1. InCu2SnBi (space group C2/m): r2SCAN average distance from the Cu site to its first coordination shell 2.751 Å
2. Cu3RuF7 (space group Cm): PBEsol average distance from the Cu site to its first coordination shell 2.414 Å
3. CsRbCu6Se4 (space group Cm): r2SCAN average distance from the Cu site to its first coordination shell 2.654 Å